clean Ru(0001) surface, reaction [C2H2N3]H* + Ru(EtCp)2 → [C2H2N3]Ru(EtCp)* + EtCpH (Ru(EtCp)2 = bis(ethylcyclopentadienyl)ruthenium) at a full inhibitor layer of 1,2,4-triazole (bound by triazole → C2H3N3*; 3.8 per nm²), 1.57 nm² cell / r²SCAN+rVV10 / Bader charge of the reacting N atom at the transition state: -1.26 e / Bader charge of the reacting H atom at the transition state: 0.26 e / Bader charge of the reacting Ru atom at the transition state: 0.82 e / Bader charge of the reacting C atom at the transition state: -0.12 e
gas-phase dissociative electron attachment e⁻ + SiMe3(NEt2) → SiMe2(NEt2)⁻ + CH3 / r²SCAN-D4//ωB97X-D3(BJ) (remark: not checked against measurements) / thermochemical threshold energy at 0 K: 2.83 eV
gaseous BCl2(OPh), name: dichloro(phenoxy)borane / binary-encounter-Bethe (BEB) theory on Hartree-Fock orbitals with an ωB97M-V threshold (remark: not checked against measurements) / electron-impact ionization rate coefficient (Maxwellian electrons, kT = 2 eV): 4.7e-16 m³/s / electron-impact ionization rate coefficient (Maxwellian electrons, kT = 3 eV): 3.7e-15 m³/s / electron-impact ionization rate coefficient (Maxwellian electrons, kT = 5 eV): 2.4e-14 m³/s / electron-impact ionization rate coefficient (Maxwellian electrons, kT = 10 eV): 1.3e-13 m³/s
orthorhombic HfO2(100) on amorphous SiO2, O atom (bonded to 2 Si at 1.64 to 1.65 Å with an angle of 127°; 6.2 Å into the amorphous SiO2 from the interface) in a stack / r²SCAN ΔSCF on HSE06 geometries (remark: atoms' shifts narrowly missed their lab check; one small model of the interface; includes this model's interface dipole) / core-level O 1s binding-energy shift (relative to the mean line inside the orthorhombic HfO2): 1.90 eV
a shorted capacitor of polar (Pca21) HfO2 (111) between Ru(0001) electrodes, 6 cation planes thick, hcp Ru strained to fit the film, abrupt single-domain model, polarization counted from cubic fluorite, polarized from bottom to top, with one O vacancy just above cation plane 1 from the bottom (by its place in the cubic fluorite), on a site that is fourfold in the bulk, one per 45 Å², neutral cell / PBEsol with a finer k-mesh on r²SCAN+rVV10 geometries (remark: not checked against measurements) / vacancy formation energy (relative to O2 at 0 K, uncorrected): 4.63 eV
AlN(0001) surface terminated by NH₂ on three quarters of the top Al and by NH₃ on the remaining quarter, reaction N-H* + Ru(EtCp)2 → N-Ru(EtCp)* + EtCpH (Ru(EtCp)2 = bis(ethylcyclopentadienyl)ruthenium), 1.00 nm² cell, gas at 10 Pa / transition-state theory on optB88-vdW//r²SCAN+rVV10 (remark: r2SCAN+rVV10 missed its lab check on sticking probabilities; a lower path may exist; crowded by its periodic images; the polar slab has an unscreened field) / Arrhenius activation energy of the reaction from the adsorbed state (250 °C): 3.25 eV / log10 of the rate constant of the reaction from the adsorbed state in s⁻¹ (250 °C): -18.4
slab model of the orthorhombic Pca21 HfO₂ (110) surface (free-standing, 8 cation layers), polar axis c, in-plane lattice relaxed, with areas as cut, bare / r²SCAN+rVV10 (remark: not checked against measurements; the k-mesh can miss a band edge) / ionisation energy (mean of both faces): 5.97 eV / electron affinity (mean of both faces): 1.62 eV / calculated band gap (counting any surface states): 4.36 eV
C₂H₂_ad → 2 CH_ad on N/Ti-terminated TiN(100) / rev-vdW-DF2 (remark: not checked against measurements) / reaction energy (each species adsorbed separately): 1.01 eV
amorphous Ga-Zn-O with Ga:Zn = 1:2, O atom (neighbours Zn at 1.88 Å (which has 4 O), Zn at 1.98 Å (4 O), Ga at 2.09 Å (4 O), Zn at 2.10 Å (4 O); 3.03 Å from the defect) at an O vacancy (charge +1; the missing O was bonded to 1 Ga and 3 Zn; nearest metals Ga at 1.9 Å, Zn at 2.2 Å, Zn at 2.3 Å, Zn at 2.5 Å and Zn at 3.5 Å) / HSE06 on r²SCAN geometries (remark: a learned potential made the glass; it may ionize in a larger cell; this form is never the stable one in HSE06) / net s spin on the atom (in its PAW sphere): 0.010 electrons / net p spin on the atom (in its PAW sphere): 0.040 electrons
the reaction cyclo[CCH2CH(O)CHCHCH]* → cyclo[CCHCH(O)CHCHCH]* + H* on Mo(110) / harmonic transition-state theory on rev-vdW-DF2 (remark: this method missed its lab check on barriers) / log10 of the forward rate constant in s⁻¹ (200 °C): 9.7 / log10 of the forward rate constant in s⁻¹ (300 °C): 10.3 / log10 of the forward rate constant in s⁻¹ (400 °C): 10.8 / log10 of the backward rate constant in s⁻¹ (300 °C, per site at unit coverages): 6.6
amorphous Al2O3 with 7.2 OH per nm², reaction O-H* + MoO2Cl2 → O-MoO2Cl* + HCl at a full inhibitor layer of butyltrihydroxysilane (bound by Si(nBu)(OH)3 + OH* → SiC4H11O3* + H2O; 3.6 per nm²), less one molecule per cell,, 1.11 nm² cell / optB88-vdW//r²SCAN+rVV10 (remark: not checked against measurements; an unconfirmed saddle; one patch of a glass that a learned potential made; the slab has a lower form) / transition-state energy (relative to the separated reactants): -0.87 eV / activation barrier (from the adsorbed state): 0.21 eV
amorphous InGaZnO4, O atom (bonded to 2 In, 1 Ga and 1 Zn; 3.64 Å from the defect) at interstitial H (charge -1; as H on metal; nearest metals Zn at 1.7 Å, In at 2.1 Å, Zn at 2.9 Å, Ga at 3.0 Å and In at 3.2 Å) / r²SCAN (remark: such values missed their lab check; a learned potential made the glass; usually not the lowest form at this charge; includes a lasting rearrangement of the glass; the sign means little, as η is near 1) / quadrupole coupling C_Q of ¹⁷O: -2.23 MHz / field-gradient asymmetry η: 0.99